Computed values

## NiSi (MnP-type), (011) twin boundary, Zn on Ni site, on the most open Ni site of the GB, 1 solute/0.66 nm²
r2SCAN results
remark: not checked against measurements
segregation energy E_seg (zero: solute substituting in bulk NiSi, negative: bound): -0.59 eV